Task: estimate the LAK on r²SCAN geometries result for an In atom (with a share of the trapped electrons; neighbours O at 2.18, 2.22, 2.25, 2.25 and 2.34 Å; nearest metal In at 3.04 Å; 5.46 Å from the defect) at interstitial H (charge -1; as a hydroxyl; nearest metals Zn at 2.6 Å, Zn at 2.7 Å, In at 2.7 Å, In at 2.9 Å and Zn at 3.4 Å) in InGaZnO4 with an amorphous structure (remark: such values missed their lab check, which had only other elements; a learned potential made the glass; it may ionize in a larger cell; metals trap two of the electrons, and in HSE06 such forms are almost never as stable as charge +1).
Answer: quadrupole coupling C_Q of ¹¹⁵In 162 MHz and field-gradient asymmetry η 0.35